Computed values

With LDA, we obtain for ScNaSTe in R3m an electron effective mass of 0.59 electron masses.
Calculations on gamma-TaNO with PBEsol yield an electron effective mass of 1.12 electron masses.
With PBE, we obtain for K6InAs3 (potassium indium arsenide) in P21/m (remark: doubtful: the gap is so narrow that the bands may be inverted) an electron effective mass of 0.12 electron masses.
Calculations on Al2Ga2SbAs3 in Cmm2 with r²SCAN yield an electron effective mass of 0.10 electron masses.
Calculations on BiSb3Se2Te2S2 in Cm with PBE+D3(BJ) (remark: doubtful: the gap is so narrow that the bands may be inverted) yield an electron effective mass of 0.40 electron masses.
Calculations on YScTa2O8 (yttrium scandium tantalum oxide) in P2 with PBE yield an electron effective mass of 2.47 electron masses.
With PBE+D4, we obtain for a 2D sheet of In2TeSe in R3m (1-layer) an electron effective mass of 0.17 electron masses.
Calculations on CaMgMn3O8 (calcium magnesium manganese oxide) in Cm with revPBE (remark: doubtful) yield an electron effective mass of 2.21 electron masses.
Calculations on a 2D sheet of Hf2SnS6 (hafnium tin sulfide) in C2/m (1-layer) with PW91 yield an electron effective mass of 0.46 electron masses.
With PBE, we obtain for Pb2Cs2IBr5 in I4/mmm an electron effective mass of 0.21 electron masses.
With PBEsol, we obtain for Ca3SnTa4O14 in R-3m an electron effective mass of 0.74 electron masses.
With r²SCAN, we obtain for ScBi3O4Se2 in Amm2 an electron effective mass of 0.52 electron masses.
With PBEsol, we obtain for ScInO3 (scandium indium oxide) in R-3 an electron effective mass of 0.43 electron masses.
Calculations on In4Se3S in Cm with r2SCAN+D3(BJ) yield an electron effective mass of 0.13 electron masses.
With r²SCAN, we obtain for AlGa2SbAs2 in Cm an electron effective mass of 0.09 electron masses.
Calculations on PtAsF in P3m1 with r2SCAN+rVV10 yield an electron effective mass of 0.71 electron masses.
With PBEsol, we obtain for Al2InYSc2N6 in P1 an electron effective mass of 0.47 electron masses.
With PBE, we obtain for Mg3Zn2O5 (magnesium zinc oxide) in C2/m an electron effective mass of 0.28 electron masses.
With PBEsol, we obtain for a 2D sheet of MoW3S8 (molybdenum tungsten sulfide) in R3m (1-layer) an electron effective mass of 0.35 electron masses.
With r2SCAN+D3(BJ)-ATM, we obtain for MoSeTe in Pnma (remark: doubtful) an electron effective mass of 0.61 electron masses.
Calculations on a 2D sheet of SnPtS4 (tin platinum sulfide) in P2/m (2 layers thick) with PBE+D3(BJ) yield an electron effective mass of 0.73 electron masses.
With PBE+D3(BJ), we obtain for In2SeS in R3m an electron effective mass of 0.11 electron masses.
Calculations on MgZnCd8Se10 (magnesium zinc cadmium selenide) in Pm with LDA yield an electron effective mass of 0.07 electron masses.
With r2SCAN+D3(BJ), we obtain for hafnium tetrachloride in P2/c an electron effective mass of 2.52 electron masses.